{"formula": "Cs3NaTe", "sg": "Pm-3m", "xc": "mBJ", "remark": "doubtful", "hole mass (harmonic mean over directions) [m_e]": 1.630}